Calculated properties

Task: estimate the DFT (r2SCAN) result for the N-decorated Σ3(111)/[1-10] coherent twin GB in fcc-Rh (1.33 solute atoms per nm²) (remark: this method missed its lab check; the solute's site lies off the boundary plane).
Answer: segregation energy at the most favorable segregation site, referenced to the lowest-energy bulk Rh site (negative means segregation is favorable) 0.00 eV